DFT results

r²SCAN predicts that AlTi4Ge2AsO16 in Pmma has an E_f of -2.6 eV atom⁻¹.
r²SCAN gives Y8AlSi2O16(AsO4) in P1 a Young's modulus of elasticity of 142 GPa.
r²SCAN+rVV10 gives ordered Cd0.25Zn0.75GaSbTe in Pm an E_f of -0.3 eV atom⁻¹.
r²SCAN predicts that the neutral O vacancy in Sc2WO6 in P321 (O-rich) has a formation energy E_f of 6.2 eV.
r²SCAN gives Y3Pd3Ga8 in Immm an E_f of -0.8 eV atom⁻¹.
r²SCAN predicts that Al7O9 in P21/m has a calculated density of 3.30 g/cm3, a decomposition energy ΔEd (compound minus competing phases) of 77 meV atom⁻¹, an E_coh of 6.19 eV atom⁻¹ and a DOS at the Fermi level of 0.03 per eV per atom.
the study of a defect (r²SCAN, against HSE06's band edges) predicts that H at an interstitial site in ZnBeTe2 in R3m has an E_f(defect) at EF = (EV + EC)/2 for the most favorable chemical potentials of 1.25 eV.
r²SCAN predicts that CrTi2N3 in I4/mmm has a calculated density of 5.65 g/cm3, a decomposition energy ΔEd (compound minus competing phases) of 28 meV atom⁻¹, an E_coh of 6.09 eV atom⁻¹ and a DOS at the Fermi level of 0.39 per eV per atom.
r²SCAN gives ZnPtO2 in P42/mmc an atomic volume of 12 A^3/atom.
r²SCAN gives Li5CoN3 in C2/m a calculated density of 2.76 g/cm3, a decomposition energy ΔEd (compound minus competing phases) of -3 meV atom⁻¹ and an E_coh of 3.41 eV atom⁻¹.
r²SCAN gives Sr2Ce2O5 in Cmcm (elements: metals) a lowest antisite pair formation energy of 0.13 eV.
r²SCAN+U+rVV10 gives VO[BO2F(OH)] in P212121 an atomic volume of 9 A^3/atom.